SiH3(NMe2) adsorbed on bare monoclinic HfO2(-111) (molecular adsorption, coverage 0.76 nm⁻²) was studied in r2SCAN+rVV10, where its shortest adsorbate–surface N–Hf distance equals 2.37 angstrom, its shortest adsorbate–surface H–Hf distance equals 1.98 angstrom, its shortest adsorbate–surface Si–O distance equals 1.81 angstrom, its maximum change in Si–N bond length upon adsorption equals 0.242 angstrom, its maximum change in Si–H bond length upon adsorption equals 0.121 angstrom and its maximum change in C–N bond length upon adsorption equals 0.029 angstrom.